diamond cubic Si, B-vacancy complex (B_Si–V_Si), charge 0, spin 1/2, about Cs symmetry, nucleus: Si with 4 Si at 2.35 to 2.36 Å, 3.81 Å from the atom with the most spin, mean of 2 alike / HSE06 / integrated spin magnetization in the atom's Voronoi volume 0.036 electrons / net s-electron spin within the atom's projector augmented-wave sphere 0.003 electrons / p-orbital spin population in the atom's PAW sphere 0.013 electrons / d contribution to the site's PAW-sphere spin magnetisation 0.001 electrons